First-principles data

## tetragonal KAg2SbS4 (I-42m), Vac_{Ag}× defect, Ag-rich
r2SCAN+rVV10 results
E_form: 0.45 eV

## orthorhombic CdGeN2 (Pna2_1), Vac_{Cd} defect
r2SCAN with HSE06 band edges results
no. of unpaired electrons for defect charge -1: 1
no. of unpaired electrons for defect charge -2: 0.00